Computed values

KTlRuBr6 (space group P-31c) by r2SCAN+rVV10 -> principal component of the electric field gradient at the potassium site -0.70 ×10²¹ V/m², K-site field-gradient asymmetry parameter 0.00, magnitude of CQ(K) 1.01 MHz, max. NQR freq. (K) 0.507 MHz, principal component of the electric field gradient at the thallium site 9.88 ×10²¹ V/m², Tl-site field-gradient asymmetry parameter 0.00
Hf2RuZn (space group P4/mmm) by r²SCAN -> reflectance dip wavelength 400 nm, dip reflectance 45 %
ordered SnTe₀.₂Se₀.₈ (space group I4) by r2SCAN+rVV10 -> Sn–Se nearest-neighbor distance 2.82 angstrom, Sn–Te nearest-neighbor distance 3.00 angstrom
tetragonal BaMoO₄ by r²SCAN -> average Bader charge of Ba 1.69 e, average Bader charge of Mo 2.72 e, average Bader charge of O -1.10 e
Ca₂Co₄Ge₃P (space group P4mm) by r²SCAN -> logarithmic volume derivative of the magnetic moment 2.28, modulus of hydrostatic compression 100 GPa
CsK₂MnH₆ (space group I4/mmm) by HSE06 -> theoretical bandgap 2.04 eV
MgMn₅Cl₁₂ (space group C2/m) by r2SCAN+U+rVV10 shifted to the HSE06 gap -> refractive index n for 589 nm light polarised normal to (001) 1.80, n (E ∥ b, λ = 589 nm) 1.84, RI at 589 nm (along a) 1.84
CsRbSiTeSeS (space group C2/m) by r2SCAN + SOC -> valence-band spin-splitting energy 0.00 meV, VB spin-splitting coefficient α 0.00 eV Å, conduction band spin-splitting energy 0.00 meV, spin-splitting coefficient α for conduction electrons 0.00 eV Å